GGA-PBE gives O3SiZn (space group C2/m, no. 12) a mean distance from Si to its 6 nearest neighbours of 1.838 Å.
GGA-PBEsol predicts that GeO16SiSn6 (space group Immm, no. 71) has a mean distance from Si to its 6 nearest neighbours of 1.837 Å.
GGA-PBE predicts that GePtSi3Ta2W (space group Pm, no. 6) has a mean distance from Si to its 6 nearest neighbours of 2.594 Å and a mean distance from Ge to its 6 nearest neighbours of 2.644 Å.
GGA-PBEsol predicts that GeO8SiSn2 (space group P2/m, no. 10) has a mean distance from Si to its 6 nearest neighbours of 1.842 Å and a mean distance from Sn to its 6 nearest neighbours of 2.043 Å.
GGA-PBEsol predicts that HfO8SiSn2 (space group Pmmm, no. 47) has a mean distance from Si to its 6 nearest neighbours of 1.912 Å.